Relaxed structures from a DFT study of Li on Ga's site at the threading screw (c-type) dislocation in GaN (P63mc)

They can include metastable forms and reference structures, such as a clean host or a free molecule. Learned potentials proposed many of the starting structures, and made any amorphous part.

The defect in the dipole's cell (Ga335LiN336), relaxed in r2SCAN:
672
Lattice="17.5781 -19.2567 2.5678 20.6375 19.2567 -2.5087 0 0 10.3674" pbc="T T T"
N 15.392 13.301 -1.39
N 16.971 10.534 -1.337
N 23.316 10.56 -1.305
N 24.896 13.329 -1.29
N 20.142 10.551 -1.242
N 18.551 13.314 -1.18
N 21.724 13.323 -1.155
N 23.293 16.093 -0.983
Ga 13.754 8.706 -0.919
Ga 26.523 8.731 -0.896
N 20.123 16.085 -0.929
Ga 15.349 11.465 -0.806
Ga 15.347 5.954 -0.662
Ga 24.928 5.987 -0.691
Ga 16.943 8.708 -0.685
Ga 23.331 8.728 -0.673
Ga 24.924 11.478 -0.734
Ga 20.136 8.719 -0.601
Ga 18.534 11.464 -0.616
Ga 21.73 11.471 -0.596
Ga 16.934 14.215 -0.567
Ga 18.544 5.966 -0.515
Ga 21.736 5.979 -0.522
Ga 23.318 14.222 -0.504
Ga 23.334 3.243 -0.361
Ga 20.124 14.213 -0.45
Ga 16.956 3.215 -0.333
Ga 20.149 3.225 -0.288
N 4.245 3.239 -0.245
Ga 18.518 16.952 -0.218
Ga 21.702 16.963 -0.212
Ga 12.197 0.465 0.017
Ga 15.386 0.47 -0.013
Ga 18.573 0.472 -0.004
Ga 21.754 0.482 -0.002
N 32.808 3.212 0.02
N 7.493 3.228 0.061
N 9.262 0.389 0.234
Ga 2.629 2.286 0.239
Ga 23.391 -2.269 0.374
Ga 5.826 2.286 0.357
Ga 34.462 2.257 0.408
N 28.28 -3.166 0.513
Ga 13.825 -2.28 0.477
N 9.052 5.947 0.503
N 31.237 5.974 0.471
Ga 26.603 -2.256 0.62
N 29.602 3.235 0.624
Ga 31.261 2.282 0.7
N 10.62 8.701 0.697
N 29.658 8.732 0.73
Ga 24.988 -5.022 0.78
N 8.948 -3.144 0.774
N 10.74 3.213 0.808
N 7.43 -5.924 0.917
Ga 12.243 -5.019 0.905
Ga 10.633 -2.24 0.935
Ga 9.05 2.386 0.873
Ga 7.394 5.031 0.875
Ga 32.877 5.025 0.856
N 28.069 5.966 0.916
N 12.224 5.944 0.971
N 13.795 8.698 1.038
Ga 10.651 -7.766 1.138
Ga 26.573 -7.786 1.082
N 26.488 8.731 1.06
Ga 28.172 -5.012 1.194
N 31.464 -3.135 1.242
Ga 8.988 7.777 1.151
N 15.393 11.442 1.15
N 24.9 11.496 1.222
N 5.813 -3.163 1.318
N 26.529 3.149 1.312
Ga 29.721 5.042 1.306
N 15.375 5.921 1.295
N 24.916 5.945 1.264
N 16.968 8.688 1.269
N 23.319 8.717 1.282
N 18.555 11.467 1.338
Ga 29.75 -7.782 1.444
Ga 9.062 -4.981 1.361
N 13.803 3.138 1.435
Ga 10.585 5.025 1.391
N 18.557 5.933 1.44
N 21.738 5.944 1.433
N 20.143 8.706 1.353
N 21.727 11.479 1.358
N 16.978 14.235 1.391
Ga 7.477 -7.767 1.494
Ga 12.167 7.789 1.536
Ga 28.116 7.808 1.536
N 20.137 14.238 1.505
N 23.307 14.253 1.451
N 34.54 -3.163 1.552
Ga 29.842 -2.272 1.579
N 28.474 0.33 1.556
N 16.976 3.166 1.624
N 23.347 3.176 1.595
Ga 13.761 10.541 1.648
Ga 31.357 -4.988 1.656
N 7.161 -0.369 1.666
N 20.161 3.178 1.668
Ga 26.522 10.568 1.711
N 18.543 16.997 1.739
N 21.709 17.002 1.743
Ga 5.874 -5.029 1.785
N 4.162 -0.39 1.812
Ga 28.179 2.288 1.802
Ga 26.543 5.048 1.796
Ga 15.349 7.787 1.837
Ga 24.934 7.807 1.838
Ga 15.369 13.262 1.843
Ga 7.393 -2.25 1.89
N 1.021 -0.408 1.866
N 32.897 -0.363 1.902
N 36.069 -0.409 1.943
N 15.415 0.396 1.943
N 24.981 0.402 1.915
Ga 13.754 5.03 1.865
Ga 16.948 10.533 1.893
Ga 23.333 10.56 1.924
Ga 24.925 13.32 1.938
N 29.646 -0.278 1.995
N 12.251 0.292 1.972
N 18.591 0.419 1.952
N 21.776 0.425 1.955
Ga 18.544 7.794 1.993
Ga 21.739 7.806 1.994
Ga 20.137 10.55 1.988
Ga 12.229 2.222 2.051
Ga 16.951 5.045 2.092
Ga 23.343 5.058 2.069
Ga 18.535 13.293 2.05
Ga 21.729 13.304 2.075
Ga 4.246 -2.279 2.193
Ga 32.915 -2.306 2.192
N 2.617 2.351 2.196
Ga 20.147 5.053 2.153
Ga 23.316 16.058 2.245
N 15.394 -16.025 2.321
N 18.606 -16.024 2.26
N 17.016 -2.335 2.272
N 20.206 -2.326 2.253
N 23.406 -2.329 2.333
Ga 8.804 0.346 2.31
Ga 15.381 2.291 2.312
Ga 24.951 2.308 2.254
N 5.803 2.38 2.307
Ga 20.12 16.042 2.299
N 13.836 -2.359 2.429
Ga 18.565 2.302 2.388
Ga 21.754 2.31 2.381
N 34.444 2.347 2.368
N 17.001 -13.289 2.508
N 20.21 -13.286 2.515
N 18.612 -5.071 2.48
N 21.809 -5.067 2.529
N 18.607 -10.549 2.607
N 17.01 -7.813 2.628
N 20.211 -7.809 2.615
N 15.418 -5.079 2.58
N 26.632 -2.363 2.596
Ga 2.597 0.46 2.598
Ga 5.714 0.474 2.588
N 13.791 -13.29 2.659
N 23.424 -13.292 2.694
N 15.403 -10.552 2.685
N 21.813 -10.549 2.685
N 25.005 -5.064 2.734
Ga 13.845 -0.456 2.748
Ga 17.004 -0.451 2.693
Ga 20.177 -0.446 2.692
Ga 23.348 -0.443 2.713
Ga 34.492 0.438 2.716
Ga 37.653 0.45 2.683
Ga 31.419 0.537 2.73
N 31.232 2.419 2.672
Ga 17.011 -16.979 2.815
N 13.813 -7.814 2.793
N 23.411 -7.807 2.754
Ga 26.459 -0.498 2.786
N 8.964 2.271 2.829
N 7.422 5.059 2.828
N 32.848 5.08 2.811
N 25.015 -10.554 2.918
N 12.202 -10.534 2.908
N 12.231 -5.089 2.857
N 10.678 -2.42 2.895
N 26.602 -7.802 3.038
Ga 18.611 -3.202 2.972
Ga 21.792 -3.197 3.007
Ga 4.2 3.211 2.981
Ga 15.42 -14.229 3.134
Ga 18.606 -14.224 3.066
N 10.609 -7.769 3.095
Ga 15.441 -3.208 3.062
Ga 10.716 -0.533 3.104
N 9.031 7.765 3.109
Ga 21.792 -14.223 3.151
Ga 17.016 -11.472 3.24
Ga 20.201 -11.469 3.242
Ga 17.025 -5.961 3.2
Ga 20.204 -5.955 3.179
N 28.201 -5.062 3.152
Ga 24.979 -3.197 3.183
Ga 32.89 3.205 3.245
Ga 15.43 -8.719 3.341
Ga 18.612 -8.714 3.256
Ga 21.795 -8.712 3.322
Ga 23.386 -5.953 3.308
N 9.009 -4.99 3.322
Ga 7.377 3.179 3.273
N 29.636 5.027 3.267
Ga 13.829 -11.468 3.389
Ga 23.385 -11.47 3.404
N 29.787 -7.803 3.402
Ga 13.852 -5.971 3.381
Ga 12.3 -3.238 3.361
N 10.629 4.972 3.353
Ga 24.977 -8.716 3.539
N 7.433 -7.754 3.452
N 29.91 -2.453 3.541
N 12.207 7.754 3.494
N 28.07 7.793 3.492
Ga 12.24 -8.7 3.568
Ga 26.563 -5.959 3.609
N 31.418 -5.083 3.64
N 13.793 10.533 3.603
Ga 10.655 -11.458 3.678
Ga 10.654 -5.93 3.724
N 5.843 -4.98 3.743
Ga 28.194 -3.246 3.726
N 27.972 2.213 3.747
N 26.471 5.027 3.75
Ga 8.98 5.925 3.728
Ga 31.295 5.948 3.698
N 26.488 10.563 3.667
N 7.426 -2.171 3.849
N 13.799 4.987 3.823
N 15.38 7.765 3.793
N 24.901 7.796 3.792
N 16.967 10.537 3.845
N 15.387 13.306 3.783
Ga 9.063 -8.691 3.897
Ga 28.157 -8.715 3.871
Ga 29.651 3.2 3.863
N 18.556 7.78 3.946
N 21.728 7.794 3.947
Ga 10.575 8.7 3.924
N 20.139 10.554 3.941
N 23.314 10.561 3.878
N 24.894 13.329 3.894
Ga 29.766 -5.972 4.034
Ga 9.077 -3.163 3.979
N 12.243 2.178 3.996
Ga 10.567 3.14 4
N 16.97 5.013 4.046
N 23.31 5.036 4.022
Ga 29.703 8.722 3.957
N 18.542 13.319 4.004
N 21.719 13.326 4.029
Ga 7.476 -5.927 4.145
N 32.985 -2.253 4.149
N 4.251 -2.232 4.149
N 20.143 5.027 4.106
Ga 28.11 5.972 4.144
Ga 29.775 -0.699 4.206
N 24.875 2.272 4.204
Ga 12.157 5.936 4.198
N 23.285 16.095 4.202
N 15.385 2.248 4.266
N 18.561 2.266 4.342
N 21.73 2.274 4.334
Ga 13.753 8.707 4.267
Ga 26.522 8.73 4.288
N 20.1 16.089 4.254
Ga 31.395 -3.312 4.42
Ga 15.347 11.469 4.393
Ga 5.892 -3.174 4.543
N 5.844 0.534 4.521
Ga 26.508 3.24 4.529
Ga 15.346 5.955 4.522
Ga 24.925 5.983 4.491
Ga 16.942 8.71 4.5
Ga 23.33 8.728 4.51
Ga 24.923 11.478 4.45
N 16.976 -0.489 4.648
N 20.155 -0.483 4.645
N 2.639 0.501 4.551
N 37.666 0.491 4.639
Ga 20.134 8.721 4.583
Ga 18.531 11.467 4.569
Ga 21.728 11.472 4.588
Ga 16.921 14.217 4.63
N 13.776 -0.506 4.705
N 23.308 -0.482 4.664
N 26.387 -0.483 4.713
N 31.321 0.416 4.691
N 34.488 0.481 4.673
Ga 13.744 3.203 4.657
Ga 18.542 5.968 4.669
Ga 21.733 5.98 4.662
Ga 20.117 14.216 4.736
Ga 23.315 14.223 4.68
N 17.004 -16.917 4.773
Ga 34.515 -3.229 4.783
Ga 23.324 3.245 4.82
N 18.595 -3.227 4.927
Ga 7.502 -0.402 4.905
Ga 28 0.5 4.883
N 4.246 3.239 4.939
Ga 16.953 3.217 4.851
Ga 20.143 3.228 4.896
N 18.603 -14.176 5.02
N 15.39 -3.231 5.019
N 21.794 -3.226 4.962
Ga 4.252 -0.45 5.046
Ga 18.484 16.95 4.979
Ga 21.689 16.963 4.973
N 15.404 -14.18 5.09
N 21.8 -14.168 5.104
N 20.207 -5.966 5.133
N 24.992 -3.23 5.138
Ga 1.05 -0.463 5.096
Ga 32.905 -0.53 5.136
N 10.463 -0.405 5.086
N 17.005 -11.443 5.193
N 20.206 -11.44 5.195
N 18.607 -8.705 5.209
N 17.002 -5.967 5.155
Ga 36.082 -0.482 5.176
Ga 12.195 0.465 5.201
Ga 15.382 0.47 5.171
Ga 18.564 0.473 5.181
Ga 21.729 0.483 5.185
Ga 24.858 0.52 5.165
N 7.493 3.227 5.245
N 32.815 3.213 5.204
N 13.804 -11.442 5.344
N 15.403 -8.705 5.295
N 21.811 -8.708 5.276
N 13.794 -5.962 5.337
N 23.41 -5.97 5.265
N 12.165 -3.204 5.325
N 23.409 -11.452 5.358
N 9.261 0.388 5.418
Ga 2.63 2.285 5.424
Ga 15.42 -16.059 5.547
Ga 18.6 -16.052 5.488
N 12.198 -8.701 5.524
N 25.012 -8.722 5.495
Ga 17.003 -2.282 5.502
Ga 20.186 -2.28 5.482
Ga 5.826 2.285 5.541
N 10.608 -11.463 5.635
N 26.608 -5.964 5.566
Ga 23.366 -2.272 5.558
Ga 34.466 2.25 5.59
Ga 17.013 -13.303 5.738
Ga 20.194 -13.298 5.744
N 10.59 -5.933 5.683
Ga 18.607 -5.036 5.71
N 28.216 -3.184 5.677
Ga 13.822 -2.28 5.662
N 9.051 5.945 5.687
N 31.235 5.965 5.655
Ga 18.607 -10.546 5.838
N 28.197 -8.73 5.828
Ga 20.202 -7.791 5.845
Ga 15.424 -5.036 5.811
Ga 21.791 -5.035 5.759
Ga 26.532 -2.282 5.808
Ga 31.271 2.236 5.835
N 29.588 3.201 5.814
Ga 13.837 -13.299 5.886
Ga 23.376 -13.304 5.92
Ga 15.425 -10.546 5.915
Ga 21.792 -10.547 5.914
N 9.02 -8.699 5.853
Ga 17.017 -7.791 5.859
N 10.615 8.695 5.88
N 29.658 8.731 5.913
Ga 13.832 -7.789 6.023
Ga 23.387 -7.794 5.984
N 29.784 -5.956 5.984
Ga 24.97 -5.035 5.969
N 8.946 -3.144 5.959
N 10.74 3.212 5.992
Ga 32.878 5.019 6.04
Ga 24.979 -10.558 6.145
Ga 12.24 -10.542 6.136
N 7.429 -5.924 6.101
Ga 12.241 -5.02 6.089
Ga 10.631 -2.24 6.119
Ga 9.05 2.385 6.057
Ga 7.393 5.029 6.059
N 28.068 5.964 6.098
N 12.223 5.943 6.155
N 13.794 8.697 6.222
N 26.488 8.731 6.244
Ga 10.649 -7.767 6.322
Ga 26.567 -7.793 6.265
Ga 8.986 7.774 6.335
N 15.401 11.437 6.341
Ga 28.148 -5.025 6.377
N 31.343 -3.148 6.354
N 24.907 5.956 6.447
N 24.901 11.496 6.405
Ga 9.06 -4.982 6.545
N 5.809 -3.163 6.502
N 26.494 3.18 6.489
Ga 29.719 5.029 6.48
N 15.375 5.921 6.479
N 16.97 8.686 6.453
N 20.142 8.708 6.537
N 23.317 8.721 6.465
N 18.557 11.468 6.522
N 21.728 11.48 6.542
Ga 29.742 -7.784 6.639
N 13.802 3.138 6.618
Ga 10.585 5.024 6.574
N 18.556 5.933 6.624
N 21.733 5.948 6.617
N 16.975 14.236 6.58
N 23.308 14.253 6.634
Ga 7.476 -7.768 6.678
N 34.484 -3.158 6.735
Ga 12.166 7.789 6.719
Ga 28.117 7.807 6.718
N 20.138 14.238 6.689
Ga 29.677 -2.244 6.751
N 7.159 -0.369 6.85
N 16.974 3.166 6.808
N 23.334 3.186 6.778
Ga 13.76 10.547 6.824
Ga 31.326 -5.038 6.909
N 28.193 0.392 6.879
N 20.156 3.179 6.852
Ga 26.522 10.568 6.895
N 18.553 16.995 6.926
N 21.713 17.003 6.926
Ga 5.872 -5.029 6.969
N 4.158 -0.39 6.996
Ga 28.134 2.326 6.971
Ga 13.753 5.03 7.049
Ga 26.532 5.063 6.974
Ga 15.348 7.788 7.02
Ga 24.931 7.814 7.021
Ga 15.333 13.293 7.011
Ga 7.391 -2.25 7.075
N 1.012 -0.408 7.051
N 32.838 -0.361 7.093
N 36.046 -0.41 7.133
N 15.413 0.396 7.127
N 18.587 0.42 7.137
N 21.768 0.426 7.142
N 24.95 0.426 7.119
Ga 16.949 10.534 7.076
Ga 23.332 10.562 7.108
Ga 24.926 13.32 7.121
N 12.25 0.292 7.156
Ga 12.229 2.222 7.234
Ga 18.544 7.794 7.177
Ga 21.737 7.808 7.178
Ga 20.136 10.552 7.171
Ga 18.528 13.298 7.231
N 29.45 -0.245 7.271
Ga 16.95 5.045 7.275
Ga 20.145 5.054 7.337
Ga 23.337 5.064 7.252
Ga 21.728 13.304 7.258
N 18.607 -16.024 7.444
Ga 4.24 -2.279 7.377
N 20.201 -2.326 7.438
Ga 24.937 2.325 7.44
N 2.616 2.35 7.38
Ga 23.318 16.058 7.427
N 15.395 -16.03 7.504
N 17.013 -2.335 7.456
N 23.394 -2.323 7.516
Ga 32.844 -2.315 7.455
Ga 8.802 0.346 7.494
Ga 15.38 2.291 7.496
N 34.442 2.338 7.548
N 5.803 2.38 7.49
Ga 20.121 16.043 7.481
N 13.835 -2.359 7.613
Ga 18.563 2.302 7.572
Ga 21.75 2.311 7.564
N 17 -13.29 7.692
N 20.21 -13.287 7.698
N 18.609 -5.071 7.664
N 21.805 -5.065 7.713
N 13.791 -13.292 7.843
N 18.606 -10.55 7.791
N 17.009 -7.813 7.812
N 20.209 -7.809 7.799
N 15.417 -5.079 7.764
N 26.597 -2.332 7.768
Ga 2.592 0.459 7.782
Ga 5.711 0.474 7.772
N 31.237 2.431 7.847
N 23.423 -13.293 7.877
N 15.402 -10.553 7.869
N 21.812 -10.549 7.869
N 23.408 -7.805 7.939
N 24.998 -5.054 7.924
Ga 13.844 -0.456 7.932
Ga 17.002 -0.451 7.877
Ga 20.176 -0.445 7.876
Ga 23.354 -0.437 7.896
Ga 26.54 -0.433 7.874
Ga 34.458 0.426 7.913
Ga 37.64 0.447 7.869
Ga 31.343 0.557 7.884
Ga 17.015 -16.979 8
N 13.812 -7.815 7.977
N 12.231 -5.089 8.041
N 8.964 2.271 8.013
N 7.421 5.059 8.012
N 32.852 5.08 7.996
N 25.012 -10.557 8.101
N 12.201 -10.537 8.092
N 10.678 -2.42 8.079
N 26.593 -7.809 8.221
Ga 15.44 -3.209 8.246
Ga 18.609 -3.202 8.156
Ga 21.79 -3.194 8.19
Ga 4.199 3.211 8.165
Ga 15.419 -14.231 8.318
Ga 18.607 -14.225 8.25
Ga 21.792 -14.223 8.335
N 10.609 -7.77 8.279
N 28.182 -5.085 8.33
Ga 10.715 -0.533 8.288
N 9.031 7.765 8.293
Ga 17.016 -11.473 8.424
Ga 20.2 -11.469 8.426
Ga 18.611 -8.715 8.44
Ga 17.024 -5.961 8.384
Ga 20.203 -5.955 8.362
Ga 24.981 -3.175 8.366
Ga 32.895 3.203 8.423
N 29.646 5.048 8.439
Ga 15.429 -8.72 8.524
Ga 21.794 -8.711 8.506
Ga 23.383 -5.949 8.492
N 9.009 -4.99 8.505
Ga 12.3 -3.238 8.545
Ga 7.376 3.179 8.457
N 10.629 4.971 8.536
Ga 13.829 -11.47 8.573
Ga 23.383 -11.472 8.588
N 7.434 -7.754 8.635
N 29.771 -7.815 8.591
Ga 13.851 -5.972 8.564
N 29.869 -2.525 8.649
Ga 24.972 -8.719 8.723
N 12.207 7.753 8.678
N 28.073 7.798 8.675
Ga 12.239 -8.702 8.751
Ga 26.553 -5.968 8.793
N 31.405 -5.139 8.786
N 13.795 10.529 8.783
Ga 10.653 -11.462 8.86
Ga 10.654 -5.931 8.907
N 5.844 -4.98 8.927
Ga 28.192 -3.284 8.917
N 28.01 2.285 8.931
N 26.477 5.039 8.932
Ga 8.981 5.925 8.911
Ga 31.302 5.959 8.88
N 26.49 10.564 8.85
N 7.427 -2.171 9.033
Ga 29.694 3.234 9.04
N 13.8 4.986 9.007
N 15.381 7.764 8.976
N 24.902 7.799 8.976
Ga 9.064 -8.692 9.08
Ga 28.151 -8.72 9.056
N 18.558 7.778 9.13
N 21.73 7.792 9.131
Ga 10.576 8.701 9.108
Ga 29.705 8.726 9.14
Ga 29.788 -5.959 9.219
Ga 9.077 -3.163 9.163
N 12.245 2.178 9.18
Ga 10.568 3.14 9.184
N 16.972 5.012 9.23
N 23.315 5.036 9.206
Ga 7.476 -5.928 9.328
N 4.252 -2.232 9.333
N 33.029 -2.197 9.332
Ga 29.838 -0.826 9.299
N 20.147 5.025 9.291
Ga 28.118 5.979 9.327
N 15.387 2.248 9.45
N 24.898 2.285 9.394
Ga 12.157 5.935 9.381
N 18.566 2.265 9.526
N 21.74 2.274 9.519
Li 31.417 -3.329 9.633
Ga 5.893 -3.174 9.726
N 2.636 0.501 9.735
N 5.844 0.535 9.705
Ga 26.518 3.267 9.725
N 16.983 -0.489 9.832
N 20.172 -0.481 9.831
N 37.656 0.492 9.823
Ga 13.746 3.203 9.841
N 13.779 -0.506 9.889
N 23.349 -0.476 9.852
N 26.514 -0.432 9.853
N 31.22 0.392 9.884
N 34.462 0.505 9.863
N 17.002 -16.919 9.956
Ga 34.481 -3.209 9.953
Ga 28.049 0.638 9.99
N 18.602 -3.225 10.111
N 21.812 -3.22 10.148
Ga 7.503 -0.402 10.088
N 18.603 -14.177 10.204
N 15.394 -3.23 10.202
Ga 4.251 -0.449 10.229
N 15.404 -14.183 10.273
N 21.8 -14.168 10.288
N 17.005 -5.966 10.338
N 20.212 -5.963 10.317
N 25.038 -3.201 10.332
Ga 32.878 -0.555 10.3
Ga 1.044 -0.463 10.277
Ga 36.062 -0.482 10.348
N 10.464 -0.404 10.27
Ga 24.921 0.513 10.314
N 17.005 -11.443 10.377
N 20.207 -11.439 10.379
N 18.609 -8.704 10.393
N 23.422 -5.96 10.449
N 13.805 -11.441 10.527
N 23.41 -11.45 10.542
N 15.404 -8.704 10.478
N 21.814 -8.704 10.461
N 13.796 -5.96 10.521
N 12.167 -3.203 10.508
Ga 15.417 -16.065 10.731
Ga 18.599 -16.054 10.672
N 12.2 -8.698 10.708
N 25.016 -8.718 10.68
Ga 17.008 -2.282 10.685
Ga 20.197 -2.279 10.665
N 10.612 -11.455 10.817
N 26.624 -5.956 10.753
Ga 17.013 -13.304 10.921
Ga 20.194 -13.298 10.927
N 10.591 -5.932 10.866
Ga 18.61 -5.035 10.894
Ga 21.799 -5.032 10.942
Ga 18.608 -10.545 11.021
N 9.021 -8.696 11.037
N 28.199 -8.728 11.015
Ga 17.019 -7.79 11.043
Ga 20.204 -7.789 11.029
Ga 15.426 -5.035 10.994
Ga 13.839 -13.298 11.069
Ga 23.377 -13.303 11.104
Ga 15.426 -10.545 11.098
Ga 21.794 -10.545 11.098
Ga 13.834 -7.787 11.207
Ga 23.392 -7.788 11.167
N 29.803 -5.95 11.185
Ga 24.98 -10.555 11.329
Ga 12.243 -10.538 11.319
